Computed values

Compound & Space group & System & Functional & Remark & Lower bound of the signed atomic volume change (Voronoi, vs. bulk) at the carbon core [%] & Upper limit of the per-atom Voronoi volume change with respect to the perfect crystal, C core [%] \\
\hline
SiC & F-43m & Frank partial of vacancy type, Burgers vector 1/3⟨111⟩, line along ⟨110⟩, fault plane (111), lowest core structure found, dipole array with cores 13 Å apart & r2SCAN & not checked against measurements & -8.9 & 20.8 \\